Simulation summary

Al$_3$Yb, film with its surfaces parallel to the (311) planes, about 8 Å thick; MS-PBEl; electron work function 3.40 eV
Au4Ag5In (C2/m), (100) surface, 14.5 Å film; DFT (r2SCAN); average nearest-neighbor distance ⟨d$_{NN}$⟩ 2.848 angstrom; film thickness measured between the outermost atomic centers 13.05 angstrom; min. internuclear distance 2.798 angstrom
Al$_3$InSc$_3$N$_7$ (Cm, no. 8), neutral Al vacancy (site 3 of 3), 42-atom cell; DFT (PBEsol); calculated maximum bandgap in the neighbourhood of the Fermi energy 1.698 eV; calculated E$_{gap}$ (HOMO-LUMO) 0.000 eV
NiRuTa$_2$Si$_2$ (R3m, no. 160); HISS; calculated maximum bandgap in the neighbourhood of the Fermi energy 1.405 eV; calculated E$_{gap}$ (HOMO-LUMO) 1.405 eV
AlAuNiZr, film with its surfaces parallel to the (10-10) planes, about 11 Å thick; rev-vdW-DF2; electron work function 4.10 eV
Cu$_3$CdMgSi (P6$_3$mc, no. 186); DFT (PBEsol); formation energy per atom -0.17 eV atom⁻¹
CaIr2Ge2 (I4/mmm), neutral Ar interstitial, 25-atom cell, from the pure elements; PET-OMAD-S (machine-learned potential); energy of formation 6.01 eV
AlInS$_2$(110) (C2/m, no. 12), 5.1 Å film; DFT (PBEsol); ionization potential (IP) 5.41 eV
BaCoTe₂O₈(1 0 0) (C2/m, No. 12), 8.5 Å film; PBEsol+U; highest spin magnetic moment among all atomic sites 2.103 Bohr magnetons
Cu$_4$SrAs$_2$ (P4$_2$/mnm, no. 136), neutral Sr vacancy, 28-atom cell, from the pure elements; DFT (r2SCAN); energy of formation 3.43 eV
ZnLa$_2$Mg (Fm-3m, no. 225); DFT (PBEsol); electronic density of states near the Fermi level (within about 0.4 eV) 0.927 states/eV per atom
Zr$_5$Hf$_3$N$_8$ (R-3m, no. 166); HSEsol; electronic density of states near the Fermi level (within about 0.4 eV) 0.262 states/eV per atom
NbWV2O8 (Cm), Cl substituting for O (site 4 of 8), 1 in 24; SOGGA (remark: doubtful: it includes the strain energy of another functional's geometry); substitutional energy 3.88 eV
Al$_9$CoRuMo (R3, no. 146), Ni on the Co site, 1 in 4; r2SCAN+rVV10; electronic density of states near the Fermi level (within about 0.4 eV) 0.269 states/eV per atom; spin polarization P close to the Fermi level -20.55 %; highest spin magnetic moment among all atomic sites 1.317 Bohr magnetons
Pt$_5$NiPd$_2$Fe$_2$ (P1, no. 1); PET-OMat-S (machine-learned potential); transverse sound velocity v$_t$ of the polycrystalline aggregate 2.135 km s⁻¹; Debye temperature Θ$_D$ from the average sound velocity 287.5 K
Ag$_3$Pt$_2$(001) (I4/mmm, no. 139), 10.3 Å film; DFT (r2SCAN); electronic density of states near the Fermi level (within about 0.2 eV) 0.420 states/eV per atom